formula	system	method	remark	result
reaction RhCl(CO)2* → Rh(CO)2* + Cl* on Si-terminated MnP-type RhSi(011) (axes b < a < c) precovered with 12.6 H per nm²	1.58 nm² cell	r2SCAN+rVV10//rev-vdW-DF2	the same calculation in rev-vdW-DF2 missed its lab check on clean surfaces' barriers; the layer rearranges into a higher form than its reference, and a lower one may exist; it may split as it lands	E_TS − E_IS, with the adsorbed reactant as initial state 0.53 eV
the reaction Ru(Me-amd)2(CO)2* → Ru(Me-amd)2(CO)* + CO* on Ru(0001) precovered with 15.7 Zn per nm²	1.59 nm² cell, Me-amd: N,N'-dimethylacetamidinate	optB88-vdW//rev-vdW-DF2	the same calculation in rev-vdW-DF2 missed its lab check on clean surfaces' barriers	E_TS − E_IS, with the adsorbed reactant as initial state 1.19 eV; E_TS − E(gas-phase reactant) 0.40 eV